DFT results

crystal	space group	method	shear modulus (Hill average) [GPa]	Young's modulus (Hill average) [GPa]	elastic constant C11 [GPa]	elastic constant C12 [GPa]	elastic constant C13 [GPa]	elastic constant C33 [GPa]
tetragonal Ni3Co4Cu	P-4m2	MACE-MPA-0 (machine-learned potential)	104.3	267.1	292.9	147.2	161.4	300.3